Compound	Symmetry	System	Functional	Remark	Result
Ba2TiSnO6	P4/mmm	-	rev-vdW-DF2	-	calculated minimum direct band gap 2.873 eV
monoclinic KCsGe2Br6	Pm	ε_[100] = -3%, uniaxial	PBEsol	doubtful	hole effective mass (harmonic mean over directions) 1.609 m₀
monoclinic PbSi2	C2/m	+0.8% isotropic strain within the (001) plane	PBE	-	calculated energy band gap 0.00 eV
hexagonal VSiC2	P63mc	-	AM05	doubtful: it includes the strain energy of another functional's geometry	E_f 0.13 eV atom⁻¹
trigonal CuMg2PAs	P3m1	-	PBE	-	mass density 3.881 g cm⁻³; mean nearest-neighbour distance 2.552 Å; cell length a 4.003 Å; lattice parameter c 6.723 Å; Cu-site bond length averaged over the 4 nearest neighbours 2.527 Å
orthorhombic NiCoB2	Pmn21	-	LAK	-	density of states N(E) averaged over approximately E_F ± 0.2 eV 0.409 states/eV per atom
monoclinic Ti2ZrHfO8	Pm	ε_[001] = +1%, uniaxial	PBEsol	-	cell volume per atom 18.7 A^3/atom
monoclinic PbZr2Si3	C2/m	-	PET-OMat-S (machine-learned potential)	-	compression modulus 104 GPa
trigonal AlGa2N3	P3m1	-	PBE	-	hole effective mass (harmonic mean over directions) 0.585 m₀
monoclinic Nb3Ta2TiN6	Cm	-	PET-MAD-S 1.6 (machine-learned potential)	-	E_f -1.29 eV atom⁻¹
orthorhombic AlAuBr4	Cmmm	-	PET-OMAD-S+D3(BJ) (machine-learned potential)	-	E_f -0.76 eV atom⁻¹
ZrNbTa2Si2	Amm2	at 6 GPa	r2SCAN	-	cell length a 4.553 Å; lattice parameter b 3.575 Å; lattice parameter c 12.23 Å; mass density 10.05 g cm⁻³; mean nearest-neighbour distance 2.580 Å